Calculated properties

compound; space group; functional; remark; ω_max(Γ) [1/cm]
TiSiC2; P3m1; MACE-MPA-0+D3(BJ) (machine-learned potential); without LO-TO splitting; 662